Simulation summary

DD-PBE0 on HSE06 geometries run on rutile SnO2, point defect Ir_Sn, charge +2, spin 1/2, about D2h symmetry, nucleus: Sn with 6 O at 2.05 to 2.12 Å, 3.22 Å from the atom with the most spin, mean of 2 alike (remark: the isotropic part lacks core polarization) finished: isotropic ¹¹⁹Sn hyperfine coupling constant A_iso = 92.1 MHz, anisotropic part (A∥ − a)/2 of the ¹¹⁹Sn hyperfine interaction = -1.11 MHz